compound, case, method, remark, result
formation of surface-bound Ti(CH3CH(CH3)O)2 and CH3CH(CH3)O fragments from adsorbed Ti(CH3CH(CH3)O)3 on the (110) face of Al3Ti terminated by Al atoms, -, rev-vdW-DF2, this method puts whole depositions too far uphill, reaction energy at infinite separation of the adsorbed species 0.50 eV
clean Mo(110), "reaction HexSH → C6H13S* + H* (by S-H scission; HexSH = hexanethiol), A = 1.12 nm² per cell", optB88-vdW//r2SCAN+rVV10, not checked against measurements, "reaction energy to the adsorbed products, relative to the separated reactants -3.64 eV"
a-SiO2 with a surface OH coverage of 4.1 per nm², "reaction [C2H3O2]* + Mo(NMe2)4 → NMe2* + [C2H3O2]Mo(NMe2)3 (Mo(NMe2)4 = tetrakis(dimethylamido)molybdenum) at a full inhibitor layer of acetic acid (bound by AcOH + OH* → C2H3O2* + H2O; 3.4 per nm²), less one molecule per cell,, A = 1.45 nm² per cell", HSE06-D3(BJ)//r2SCAN+rVV10, not checked against measurements; one patch of a glass that a learned potential made; the slab has a lower form, "reaction energy to the adsorbed products, relative to the separated reactants -0.80 eV; overall reaction energy, separated reactants to separated products -0.05 eV"
SiI2OH(ads) → SiI2(ads) + OH(ads) on Si-terminated t-WSi2(112), -, r2SCAN+rVV10//rev-vdW-DF2, not checked against measurements; a pose with a barely broken bond is lower, reaction energy at infinite separation of the adsorbed species -0.30 eV